Calculations on trigonal GaBNSb (P3m1, no. 156) with r2SCAN meta-GGA yield a DOS within ~0.2 eV of E_F of 0.118 states/eV per atom.
With PBE+U, we obtain for Dy2MnSbO7 (Imma) an a-axis length of 7.125 Å, a b-axis lattice constant of 7.475 Å and a lattice parameter c of 10.34 Å.
Calculations on tetragonal bismuth tantalate (I41/amd, no. 141) (ε_[001] = -1%, uniaxial) with DFT (PBEsol) yield an a-axis length of 7.477 Å, a lattice parameter c of 6.696 Å, a density ρ of 8.055 g/cm^3, an average distance from each atom to its closest neighbor of 1.939 Å, a shortest O nearest-neighbour distance of 1.853 Å and a maximum first-shell bond length around oxygen of 1.853 Å. Experiment gives unstrained BiTaO4 (phase not stated) a density of 9.149 g/cm³ (from XRD lattice parameters).
With optB88-vdW, we obtain for rhombohedral AgGaSeTe (R3m, no. 160) (at the lattice parameters of InGaSeTe) a DOS within ~0.2 eV of E_F of 0.881 states/eV per atom and a ⟨v_F⟩ of 3.499 10⁵ m/s.
With DFT (PBE), we obtain for tetragonal ordered Sr0.5Ca0.5TiO3 (P4/mmm, no. 123) (remark: doubtful) a hole effective mass m_h* harmonically averaged over directions of 1.179 m0.
Calculations on monoclinic Ba2BiTaO6 with WC yield a mean atomic volume of 15.7 A^3/atom.
With r2SCAN meta-GGA, we obtain for tetragonal chromium(II) oxide (P42/mmc, no. 131) (biaxially strained by -1.6% in the (001) plane) an a-axis length of 2.890 Å, a lattice parameter c of 5.439 Å, a density ρ of 4.969 g/cm^3, an average distance from each atom to its closest neighbor of 1.984 Å, a shortest Cr nearest-neighbour distance of 1.984 Å and a maximum first-shell bond length around chromium of 1.984 Å.
With DFT (PBEsol), we obtain for B6As (R-3m) (remark: without LO-TO splitting) a highest phonon wavenumber at q = 0 (without LO–TO splitting) of 1018 1/cm.
Calculations on hexagonal tantalum arsenide (P63/mmc, no. 194) with SevenNet-l3i5 (machine-learned potential) yield a θ_D from elastic constants of 324.0 K.
With DFT (PBE), we obtain for PdNiSi2 (Pmn21) (-4.5% uniaxial strain along [010]) a DOS within ~0.2 eV of E_F of 0.278 states/eV per atom and a uniaxial tensile stress (negative in compression) of -8.241 GPa.
With DFT (PBEsol), we obtain for YLuSi2O7 (C2) (at 4.5 GPa) an a-axis length of 6.768 Å, a b-axis lattice constant of 8.749 Å, a lattice parameter c of 4.689 Å, a density ρ of 5.272 g/cm^3, an average distance from each atom to its closest neighbor of 1.730 Å and a shortest O nearest-neighbour distance of 1.622 Å.
With MACE-MPA-0 (machine-learned potential), we obtain for monoclinic MnCr2Te4 (C2/m, no. 12) a bulk modulus K of 39 GPa.